DFT results

| compound | symmetry | case | functional | average DOS within approximately ±0.4 eV of the Fermi level [states/eV per atom] | largest local magnetic moment (spin contribution) [μB] |
|---|---|---|---|---|---|
| barium ferroniobate | P4/mmm | ferromagnetic (001) sheets with alternating magnetization | r2SCAN meta-GGA | 0.108 | 4.030 |